{"compound": "a-SiO2 with an OH site density of 4.1 sites/nm²", "system": "reaction O-H* + Mo(C6H6)2 → O-Mo(C6H6)(C6H6·H)* at a full inhibitor layer of (dimethylamino)trimethylsilane (bound by SiMe3(NMe2) + H* → SiC3H9* + C2H7N; 2.8 per nm²), less one molecule per cell,, 1.45 nm² cell, gas at 10 Pa", "method": "transition-state theory on r2SCAN+rVV10", "remark": "not checked against measurements; one patch of a glass that a learned potential made; the slab has a lower form; with estimated vibrations", "activation energy for reaction out of the adsorbed state from the Arrhenius equation at 250 °C [eV]": 2.06, "lg(A/s⁻¹) for the forward reaction of the adsorbed reactant, T = 250 °C": 12.0, "decadic logarithm of the rate coefficient in s⁻¹ for reaction out of the adsorbed state at 250 °C": -7.9, "log10(k_−1/s⁻¹) for the reverse step at 250 °C": 0.7}